r²SCAN run on SnBiSbSe4, two-dimensional (2D) nanosheet (remark: doubtful) finished: electron affinity = 4.93 eV